Computed values

At the DFT-r2SCAN level, RhAl [Pm-3m] (in tension along [100], other stresses relaxed) shows a distance between the Rh-Rh neighbours that the load stretches most (at 0% tensile strain) of 2.976 Å, a distance between the Rh-Rh neighbours that the load stretches most (at 1% tensile strain) of 3.006 Å, a distance between the Rh-Rh neighbours that the load stretches most (at 2.5% tensile strain) of 3.051 Å, a distance between the Rh-Rh neighbours that the load stretches most (at 5% tensile strain) of 3.125 Å, a distance between the Rh-Rh neighbours that the load stretches most (at 7.5% tensile strain) of 3.200 Å and a distance between the Rh-Rh neighbours that the load stretches most (at 10% tensile strain) of 3.274 Å.